Calculations on a K substitutional (K_Re) in rhenium (P6₃/mmc, No. 194) with r2SCAN meta-GGA (remark: not checked against measurements; may not be converged with the cell's size) yield a dissolution energy of K, referenced to bulk K of 7.85 eV.
Calculations on an interstitial Rh atom (Rhᵢ) in dinickel silicide (Pnma, No. 62) with PBEsol on r2SCAN geometries (remark: not checked against measurements; it pushes an atom of Ni off its site) yield a dissolution energy of Rh, referenced to bulk Rh of 2.84 eV.
With RPBE on r2SCAN geometries, we obtain for Ni on C's site in MoC (P-6m2) (rich limits set by the pure elements or spontaneous vacancies, ignoring other compounds) (remark: not checked against measurements) a solution energy of Ni under Mo-rich conditions, relative to bulk Ni of 4.24 eV and a solution energy of Ni under C-rich conditions, relative to bulk Ni of 4.60 eV.
Calculations on an added Ir atom in a-Hf₂Si₂O₅N₂ (charge 0, mean over cells' lowest sites) with HSE06 on r2SCAN geometries (remark: not checked against measurements; a learned potential made the glass) yield a solution energy (atomic Ir reference) of -3.75 eV.
Calculations on substitutional Sc on the Al site (Sc_Al) in platinum dialuminide (Fm3̄m, No. 225) (rich limits set by the pure elements or spontaneous vacancies, ignoring other compounds) with PBEsol on r2SCAN geometries (remark: not checked against measurements) yield a solution energy of Sc under Pt-rich conditions, relative to bulk Sc of -1.33 eV and a solution energy of Sc under Al-rich conditions, relative to bulk Sc of -0.03 eV.
Calculations on the V_Al–C complex in Mo₃Al (Pm3̄n, No. 223) (C next to 6 Mo, including the vacancy's formation, C taken from CH4 with release of H2, removed Al referred to the pure element) with PBEsol on rescaled r2SCAN geometries (remark: not checked against measurements) yield a solution energy without ZPE correction of 5.54 eV and an E_sol incl. r2SCAN ZPE of 4.94 eV.
Calculations on Os on N's site in Ta5N6 (P63/mcm) with PBEsol on r2SCAN geometries (remark: not checked against measurements) yield a solution energy of Os relative to bulk Os and N₂ of 5.74 eV.
Calculations on N trapped at a vacancy of Mo in MoP (P-6m2) (N next to 3 P and 1 Mo, including the vacancy's formation, N taken from NH3 with release of H2, removed Mo referred to the pure element) with PBEsol on rescaled r2SCAN geometries (remark: not checked against measurements) yield a solution energy without ZPE correction of 4.87 eV and an E_sol incl. r2SCAN ZPE of 4.46 eV.
With optB86b-vdW on r2SCAN geometries, we obtain for substitutional Ag on the Nb site (Ag_Nb) in niobium nitride (P6̄m2, No. 187) (remark: not checked against measurements) a defect formation energy of dissolved Ag, chemical potentials fixed by bulk Ag and bulk Nb of 4.94 eV.
Calculations on Os on Si's site in Ni3Si (Pm-3m) (rich limits set by the pure elements or spontaneous vacancies, ignoring other compounds) with r2SCAN meta-GGA (remark: not checked against measurements) yield a solution energy of Os under Ni-rich conditions, relative to bulk Os of 1.40 eV and a solution energy of Os under Si-rich conditions, relative to bulk Os of 3.14 eV.
Calculations on substitutional Sb on the Ti site (Sb_Ti) in Ti₂AlN (P6₃/mmc, No. 194) with optB86b-vdW on r2SCAN geometries (remark: not checked against measurements) yield a defect formation energy of dissolved Sb, chemical potentials fixed by bulk Sb and bulk Ti of 4.07 eV.
Calculations on substitutional Be on the Al site (Be_Al) in OsAl (Pm3̄m, No. 221) (rich limits set by the pure elements or spontaneous vacancies, ignoring other compounds) with optB86b-vdW on r2SCAN geometries (remark: not checked against measurements) yield a solution energy of Be under Os-rich conditions, relative to bulk Be of 0.35 eV and a solution energy of Be under Al-rich conditions, relative to bulk Be of 1.09 eV.
With RPBE on rescaled r2SCAN geometries, we obtain for an interstitial Ar atom (Arᵢ) in tungsten carbide (P6̄m2, No. 187) (most stable site, Ar taken from Ar gas) (remark: not checked against measurements; the small cell strains the interstitial, raising its energy) a solution energy without ZPE correction of 16.58 eV and an E_sol incl. r2SCAN ZPE of 16.65 eV.
Calculations on interstitial P in Ti2N (P42/mnm) (most stable site, P takes a site of N and pushes that atom out, P next to 6 Ti, host N displaced off the lattice sites, P taken from PH3 with release of H2) with r2SCAN meta-GGA (remark: not checked against measurements; the lowest interstitial has a host atom off its site, which may take a high barrier to reach; in the undisturbed crystal it would dissolve less, bind to vacancies more strongly and perhaps move faster) yield a solution energy without ZPE correction of 0.61 eV and a zero-point-corrected energy of solution ΔE_sol of 0.45 eV.
Calculations on an interstitial Re atom (Reᵢ) in zirconium carbide (Fm3̄m, No. 225) with optB86b-vdW on r2SCAN geometries (remark: not checked against measurements) yield a dissolution energy of Re, referenced to bulk Re of 8.98 eV.
With r2SCAN meta-GGA, we obtain for substitutional Bi on the Ta site (Bi_Ta) in tantalum nitride (P6̄m2, No. 187) (remark: not checked against measurements) a defect formation energy of dissolved Bi, chemical potentials fixed by bulk Bi and bulk Ta of 7.45 eV.